Simulation summary

According to r2SCAN shifted to the HSE06 gap, Na6Pb3P4S16 [R3m, #160] has an energy at which direct absorption first reaches 1 per micrometre of 3.50 eV, a calculated blueshift of the absorption onset from the bandgap of 0.22 eV, an energy at which direct absorption first reaches 10 per micrometre of 3.89 eV, an α_direct at λ = 589 nm of 0.00 per μm and a photovoltaic efficiency limit of a 0.5 μm film from direct optical transitions of 1.5 %.

According to r2SCAN+rVV10, Ba5SnI4 [I4/m, #87] has a calculated band gap including spin-orbit coupling of 0.00 eV.

At the r2SCAN meta-GGA level, Sc3PdAl3Sn2 [P-62m, #189] shows a Sc 3d orbital occupancy per atom of 1.9, an occupied Sc 3d band center relative to the Fermi level of -2.07 eV, a Pd 4d orbital occupancy per atom of 9.3, an occupied Pd 4d band center relative to the Fermi level of -4.38 eV, an Al 3p orbital occupancy per atom of 2.4 and an occupied Al 3p band center relative to the Fermi level of -3.75 eV.

According to r2SCAN meta-GGA, CoRuP [P4/nmm, #129] has a main component Vzz of the EFG tensor at Co of 2.42 ×10²¹ V/m², an EFG asymmetry parameter η at the Co site of 0.00, a magnitude of the Co quadrupole coupling constant of 24.6 MHz, a highest Co NQR frequency of 5.28 MHz, a main component Vzz of the EFG tensor at Ru of -11.1 ×10²¹ V/m² and an EFG asymmetry parameter η at the Ru site of 0.00.

According to r2SCAN meta-GGA, Nd3FeGaS7 [P6_3, #173] has an electron effective mass for density of states calculations of 6.8 m0, a NC (300 K) of 4.4e+20 cm⁻³, an E(next same-spin CB) − E(lowest CB) of 0.19 eV, a mh of 4.5 m0, a mdh* of 5.0 m0 and an effective valence band density of states (300 K) of 2.8e+20 cm⁻³.

At the r2SCAN shifted to the HSE06 gap level, AgCrO3F [C2/m] shows an energy at which direct absorption first reaches 1 per micrometre of 2.86 eV, a calculated blueshift of the absorption onset from the bandgap of 0.08 eV, an energy at which direct absorption first reaches 10 per micrometre of 3.25 eV, an α_direct at λ = 589 nm of 0.00 per μm and a photovoltaic efficiency limit of a 0.5 μm film from direct optical transitions of 5.9 %.

At the r2SCAN+rVV10 level, CsPbHgBr3 [C2/m] shows an average QTAIM charge of Cs of 0.84 e, an average QTAIM charge of Pb of 1.18 e, an average QTAIM charge of Hg of -0.03 e and an average QTAIM charge of Br of -0.66 e.

At the r2SCAN meta-GGA level, CaHfAu4 [P4/mmm, #123] shows an elastic stiffness C11 of 142 GPa, an elastic stiffness C12 of 109 GPa, an elastic stiffness C13 of 82.3 GPa, an elastic stiffness C33 of 189 GPa, an elastic stiffness C44 of 42.9 GPa and an elastic stiffness C66 of 77.3 GPa.

According to r2SCAN meta-GGA, ScHfRhIr [F-43m, #216] has a nearest-neighbour bond length d(Hf–Rh) of 2.80 Å, a nearest-neighbour bond length d(Sc–Ir) of 2.80 Å and a nearest-neighbour bond length d(Sc–Rh) of 2.80 Å.

At the r2SCAN meta-GGA level, CsInO2 [Pna21] shows an average QTAIM charge of Cs of 0.84 e, an average QTAIM charge of In of 1.82 e and an average QTAIM charge of O of -1.33 e.

According to r2SCAN+U, VO2Te [C2/m] has a magnetization of 0.49 T and a spin polarization at the Fermi level of 49 %.

At the HSE06 hybrid DFT level, AuGaSb [P-1, #2] shows a calculated energy gap of 0.0 eV.

At the r2SCAN shifted to the HSE06 gap level, Na3Cd2TcO6 [C2/m, #12] shows an energy at which direct absorption first reaches 10 per micrometre of 1.73 eV and a photovoltaic efficiency limit of a 0.5 μm film from direct optical transitions of 19.9 %.

According to r2SCAN meta-GGA, YPdSn3 [I4mm, #107] has a calculated energy gap of 0.0 eV.

According to r2SCAN meta-GGA, LiBa2Al(CN2)4 [P212121] has a bulk modulus of 46 GPa.

According to r2SCAN meta-GGA, Mg6Sn2Si [Immm, #71] has a nearest-neighbour bond length d(Mg–Si) of 2.76 Å and a nearest-neighbour bond length d(Mg–Sn) of 2.90 Å.

At the r2SCAN meta-GGA level, CaY2ScAs4 [P2/m, #10] (remark: metallic, and in good metals electrons carry most of the heat) shows a B/G ratio of 1.87, a P-wave velocity VP of 5.09 km/s, a transverse elastic wave velocity vt of 2.84 km/s, a mean acoustic wave velocity of 3.17 km/s, a Debye temperature (ΘD) of 327 K and a κph,min of 0.72 W m⁻¹ K⁻¹.

At the r2SCAN meta-GGA level, LiHgPu2O8 [Cmmm, #65] shows a conduction-band effective mass along c of 0.20 m0 and an effective electron mass in the b direction of 37 m0.

According to r2SCAN+U, Mn3O5F [P2/m, #10] has a main component Vzz of the EFG tensor at F of -10.7 ×10²¹ V/m² and an EFG asymmetry parameter η at the F site of 0.76.

According to r2SCAN meta-GGA, AuV2S4 [Imm2, #44] has a volume per atom of 19 Å3/atom.

According to r2SCAN+rVV10, Ra4US6 [R-3c, #167] has a main component Vzz of the EFG tensor at S of 1.16 ×10²¹ V/m², an EFG asymmetry parameter η at the S site of 0.68, a magnitude of the S quadrupole coupling constant of 1.95 MHz and a highest S NQR frequency of 1.05 MHz.

According to r2SCAN+U, CeZr2MoO8 [Cmmm, #65] has a nearest-neighbour bond length d(Mo–O) of 2.05 Å, a nearest-neighbour bond length d(Zr–O) of 2.08 Å and a nearest-neighbour bond length d(Ce–O) of 2.20 Å.

According to r2SCAN+rVV10, C8H7CoNO5 [P-1] has a N 2p orbital occupancy per atom of 4.0, an occupied N 2p band center relative to the valence band maximum of -6.54 eV, a H 1s orbital occupancy per atom of 0.5, an occupied H 1s band center relative to the valence band maximum of -7.28 eV, a Co 3d orbital occupancy per atom of 7.2 and an occupied Co 3d band center relative to the valence band maximum of -1.78 eV.

According to r2SCAN+rVV10, La8SiP3Cl4 [R-3m, #166] has an abs. cross section per particle volume (small sphere in water, 400–700 nm) of 21 μm²/μm³ and an abs. cross section per particle volume (small sphere in water, 700–1350 nm) of 21 μm²/μm³.

According to r2SCAN meta-GGA, ScNiRuGa [F-43m, #216] has an orbital-resolved DOS at EF for Sc 3d (eV⁻¹ per Sc atom) of 0.17, an orbital-resolved DOS at EF for Ni 3d (eV⁻¹ per Ni atom) of 0.26, an orbital-resolved DOS at EF for Ru 4d (eV⁻¹ per Ru atom) of 0.23, an orbital-resolved DOS at EF for Ga 4s (eV⁻¹ per Ga atom) of 0.004 and an orbital-resolved DOS at EF for Ga 4p (eV⁻¹ per Ga atom) of 0.14.

According to r2SCAN meta-GGA, Rh6IrZn [C2/m, #12] has a formation energy from the elements of -0.1 eV per atom.

At the r2SCAN+U level, BaMg30CoO32 [P4/mmm] shows a magnitude of the Co quadrupole coupling constant of 130 MHz and a highest Co NQR frequency of 27.7 MHz.

At the r2SCAN meta-GGA level, Ba8Ga7 [P213] shows a bulk modulus of 23 GPa.

According to r2SCAN+U, InV2O5 [Cmcm, #63] has a magnitude of the V quadrupole coupling constant of 4.33 MHz and a highest V NQR frequency of 0.867 MHz.

At the r2SCAN+rVV10 level, ReSeS (rhenium sulfide selenide) [P-1, #2] shows an electron effective mass m* of 0.78 m0.

At the r2SCAN meta-GGA level, La2U2S9 [Pmma] shows a formation energy from the elements of -1.8 eV per atom.

At the r2SCAN + spin-orbit coupling level, NaTlSrCl6 [P-31c, #163] shows a valence-band spin splitting Δv of 0.00 meV, a linear spin-splitting coefficient for holes of 0.00 eV Å, a spin splitting of the conduction band of 0.00 meV and a linear spin-splitting coefficient of the conduction band of 0.00 eV Å.